First-principles data

Crystal & Symmetry & Case & Method & Surface energy [J/m²] \\
\hline
LaGa$_2$Al$_2$ & I4/mmm, #139 & (101) surface, terminated by half a layer of La over Al & DFT (r2SCAN) & 1.1 \\
orthorhombic HgO & - & (011) surface, terminated by O over 2 Hg & r²SCAN+rVV10 & 0.5 \\
PbZrO$_3$ & R$\bar{3}$, #148 & (0001) surface, terminated by Pb over 3 O & r²SCAN+rVV10 & 0.2 \\
K$_2$SnSe$_3$ & P$\bar{1}$, #2 & (110) surface, terminated by K over Se & r²SCAN+rVV10 & 0.2 \\
BeO & P42/mnm & (100) surface, ending in BeO over BeO & DFT (r2SCAN) & 1.0 \\
GaRhO$_3$ & R$\bar{3}$, #148 & (0001) surface, terminated by Ga over 3 O & DFT (r2SCAN) & 1.1 \\
kermesite (Sb$_2$OS$_2$) & P$\bar{1}$, #2 & (1$\bar{1}$0) surface, terminated by S over half a layer of Sb, SbO and S & r²SCAN+rVV10 & 0.4 \\
Li2O & Fm-3m & (110) surface, ending in Li2O over Li2O & DFT (r2SCAN) & 1.1 \\
Ag$_2$BeSnTe$_4$ & I$\bar{4}$2m, #121 & (110) surface, terminated by half a layer of Ag over Te & r²SCAN+rVV10 & 0.5 \\
Zr2Se & Pnnm & (010) surface, ending in Zr over ZrSe & DFT (r2SCAN) & 1.4 \\
RhZn$_5$ & Immm, #71 & (011) surface, terminated by half a layer of Zn over Zn and Zn & DFT (r2SCAN) & 1.1 \\
Ag$_3$Sn & Fm$\bar{3}$m, #225 & (110) surface, terminated by Ag$_3$Sn over Ag$_3$Sn & DFT (r2SCAN) & 0.7 \\